r2SCAN+U run on LiMnCrF6 (P-31c, #163) finished: shortest Cr–F distance = 1.92 Å, shortest Mn–F distance = 2.12 Å, shortest Li–F distance = 2.14 Å
r2SCAN meta-GGA run on HfFe2Pd9 (P4/mmm) finished: mean atomic volume = 14.9 Å³/atom
r2SCAN+rVV10 run on Ba3AuO (C2/m) finished: resistivity–mean free path product along the worst axis = 59.9 ×10⁻¹⁶ Ω m²
r2SCAN meta-GGA run on Hf3Nb2Ga3 (P6_3/mcm, #193) finished: smallest niobium–niobium separation d_min = 2.72 Å, shortest Hf–Ga distance = 2.74 Å
r2SCAN meta-GGA run on Ac2MgSnO6 (P2_1/c, #14) finished: occupation n_5p per Sn atom = 0.8, occupied Sn 5p band centre relative to the VBM = -3.44 eV, occupation n_2p per O atom = 5.0, occupied O 2p band centre relative to the VBM = -1.64 eV
r2SCAN meta-GGA run on LuAl(BO3)2 (R-3, #148) finished: heat of formation = -3.15 eV per atom
r2SCAN meta-GGA run on Ba4Pd2Au (I-42d, #122) finished: occupation n_5p per Ba atom = 6.0, normalized first moment of the occupied Ba 5p projected density of states about EF = -14.18 eV, occupation n_4d per Pd atom = 9.7, normalized first moment of the occupied Pd 4d projected density of states about EF = -2.64 eV, occupation n_5d per Au atom = 9.8, normalized first moment of the occupied Au 5d projected density of states about EF = -4.70 eV
r2SCAN+rVV10 run on Ca2LaMgN (P4/mmm, #123) finished: resistivity–mean free path product along the worst axis = 41.1 ×10⁻¹⁶ Ω m²